Simulation summary

When CdIn2Se4 (Aem2, #39) is calculated with MACE-MPA-0 (machine-learned potential), the E − E(I-42m ordering) is 7.670 meV/atom.
We ran GGA-PBEsol on ordered Sc0.25In0.75N (Cm, #8) ((001) plane strained biaxially by +0.8%) and found that its unit-cell parameter a is 12.90 Å, its lattice parameter b is 3.560 Å, its unit-cell edge length c is 6.072 Å, its volumetric mass density is 6.051 g/cm³, its average nearest-neighbor distance ⟨dNN⟩ is 2.131 Å and its shortest Sc nearest-neighbour distance is 2.103 Å.
When NaMgSb (P4/nmm, #129) (-3.6% biaxial strain in (001), no Poisson relaxation) is calculated with GGA-PBE (remark: doubtful), the static k value is 15.3.
When Ca2MnMoSb4 (P-4m2, #115) (P = 6 GPa) is calculated with CHGNet 0.3.0 (machine-learned potential), the V/N is 22.4 Å³/atom.